{"formula": "Al monomer on Rh(110)", "xc": "transition-state theory on PBEsol", "remark": "the same calculation in r2SCAN+rVV10 missed its lab check on barriers; the prefactor is assumed, and may be tenfold off", "Γ_ex per path for adatom exchange with a surface atom at 25 °C [s⁻¹]": 2.5, "Γ_ex per path for adatom exchange with a surface atom at 100 °C [s⁻¹]": 660, "Γ_ex per path for adatom exchange with a surface atom at 250 °C [s⁻¹]": 390000, "Γ_ex per path for adatom exchange with a surface atom at 400 °C [s⁻¹]": 1.3e+07}
{"formula": "Si monomer on Mo(100)", "xc": "transition-state theory on RPBE with PBEsol's prefactor", "remark": "the same calculation in r2SCAN+rVV10 missed its lab check on barriers; the prefactor is assumed, and may be tenfold off", "Γ_ex per path for adatom exchange with a surface atom at 25 °C [s⁻¹]": 2.5e-18, "Γ_ex per path for adatom exchange with a surface atom at 100 °C [s⁻¹]": 3.4e-12, "Γ_ex per path for adatom exchange with a surface atom at 250 °C [s⁻¹]": 3.3e-05, "Γ_ex per path for adatom exchange with a surface atom at 400 °C [s⁻¹]": 0.25}
{"formula": "single adatom of W on Cu(100) with one quarter of its top-layer sites taken by Ag", "xc": "transition-state theory on r2SCAN+rVV10", "remark": "not checked against measurements; the search for paths was incomplete; the adatom is metastable, as it's lower once it enters or rearranges the surface; the added element's arrangement is assumed; the prefactor is assumed, and may be tenfold off", "Γ_ex per path for adatom exchange with a surface atom at 25 °C [s⁻¹]": 2.6e+08, "Γ_ex per path for adatom exchange with a surface atom at 100 °C [s⁻¹]": 1.8e+09, "Γ_ex per path for adatom exchange with a surface atom at 250 °C [s⁻¹]": 1.5e+10, "Γ_ex per path for adatom exchange with a surface atom at 400 °C [s⁻¹]": 5.1e+10}
{"formula": "isolated W adatom on strained Au(111) (in-plane ε_xx = ε_yy = −1.5%)", "xc": "transition-state theory on r2SCAN+rVV10", "remark": "not checked against measurements; the adatom is metastable, as it's lower once it enters or rearranges the surface; the prefactor is assumed, and may be tenfold off", "Γ_ex per path for adatom exchange with a surface atom at 25 °C [s⁻¹]": 1.8e+07, "Γ_ex per path for adatom exchange with a surface atom at 100 °C [s⁻¹]": 1.8e+08, "Γ_ex per path for adatom exchange with a surface atom at 250 °C [s⁻¹]": 2.5e+09, "Γ_ex per path for adatom exchange with a surface atom at 400 °C [s⁻¹]": 1.1e+10}
{"formula": "a single W adatom on Al(111) with Ru in a quarter of its top layer", "xc": "transition-state theory on r2SCAN+rVV10", "remark": "not checked against measurements; the adatom is metastable, as it's lower once it enters or rearranges the surface; a lower route may have been missed; the adatom is partly embedded, or the surface buckles under it; probably depends on the cell's size; functionals disagree on its spin; the added element's arrangement is assumed; the prefactor is assumed, and may be tenfold off; only a scale, as the barrier is under 3 kT", "Γ_ex per path for adatom exchange with a surface atom at 400 °C [s⁻¹]": 4.3e+11}
{"formula": "Si monomer on Ir(100)", "xc": "transition-state theory on PBEsol with r2SCAN+rVV10's prefactor", "remark": "the same calculation in r2SCAN+rVV10 missed its lab check on barriers; the prefactor is assumed, and may be tenfold off", "Γ_ex per path for adatom exchange with a surface atom at 25 °C [s⁻¹]": 1.3e-10, "Γ_ex per path for adatom exchange with a surface atom at 100 °C [s⁻¹]": 5e-06, "Γ_ex per path for adatom exchange with a surface atom at 250 °C [s⁻¹]": 0.84, "Γ_ex per path for adatom exchange with a surface atom at 400 °C [s⁻¹]": 670}
{"formula": "Au monomer on Ag(100)", "xc": "transition-state theory on PBEsol with r2SCAN+rVV10's prefactor", "remark": "the same calculation in r2SCAN+rVV10 missed its lab check on barriers; the prefactor is assumed, and may be tenfold off", "Γ_ex per path for adatom exchange with a surface atom at 25 °C [s⁻¹]": 29, "Γ_ex per path for adatom exchange with a surface atom at 100 °C [s⁻¹]": 4400, "Γ_ex per path for adatom exchange with a surface atom at 250 °C [s⁻¹]": 1.3e+06, "Γ_ex per path for adatom exchange with a surface atom at 400 °C [s⁻¹]": 3.2e+07}
{"formula": "Ta monomer on W(100)", "xc": "transition-state theory on PBEsol with r2SCAN+rVV10's prefactor", "remark": "the same calculation in r2SCAN+rVV10 missed its lab check on barriers; the prefactor is assumed, and may be tenfold off", "Γ_ex per path for adatom exchange with a surface atom at 25 °C [s⁻¹]": 1.2e-21, "Γ_ex per path for adatom exchange with a surface atom at 100 °C [s⁻¹]": 6.2e-15, "Γ_ex per path for adatom exchange with a surface atom at 250 °C [s⁻¹]": 2.7e-07, "Γ_ex per path for adatom exchange with a surface atom at 400 °C [s⁻¹]": 0.0047}
{"formula": "Rh monomer on Pt(100)", "xc": "transition-state theory on PBEsol with r2SCAN+rVV10's prefactor", "remark": "the same calculation in r2SCAN+rVV10 missed its lab check on barriers; functionals disagree on its spin; the prefactor is assumed, and may be tenfold off", "Γ_ex per path for adatom exchange with a surface atom at 25 °C [s⁻¹]": 12000, "Γ_ex per path for adatom exchange with a surface atom at 100 °C [s⁻¹]": 590000, "Γ_ex per path for adatom exchange with a surface atom at 250 °C [s⁻¹]": 5.1e+07, "Γ_ex per path for adatom exchange with a surface atom at 400 °C [s⁻¹]": 6e+08}
{"formula": "a single Pt adatom on Ru(10-10)", "xc": "transition-state theory on r2SCAN+rVV10 with PBEsol's prefactor", "remark": "this method missed its lab check on barriers; the slab's magnetism may be an artefact; the prefactor is assumed, and may be tenfold off", "Γ_ex per path for adatom exchange with a surface atom at 25 °C [s⁻¹]": 4.1e-20, "Γ_ex per path for adatom exchange with a surface atom at 100 °C [s⁻¹]": 1.2e-13, "Γ_ex per path for adatom exchange with a surface atom at 250 °C [s⁻¹]": 3.1e-06, "Γ_ex per path for adatom exchange with a surface atom at 400 °C [s⁻¹]": 0.039}
{"formula": "Ge monomer on Mg(0001)", "xc": "transition-state theory on RPBE with r2SCAN+rVV10's prefactor", "remark": "the same calculation in r2SCAN+rVV10 missed its lab check on barriers; the prefactor is assumed, and may be tenfold off", "Γ_ex per path for adatom exchange with a surface atom at 25 °C [s⁻¹]": 150000, "Γ_ex per path for adatom exchange with a surface atom at 100 °C [s⁻¹]": 4.3e+06, "Γ_ex per path for adatom exchange with a surface atom at 250 °C [s⁻¹]": 1.9e+08, "Γ_ex per path for adatom exchange with a surface atom at 400 °C [s⁻¹]": 1.6e+09}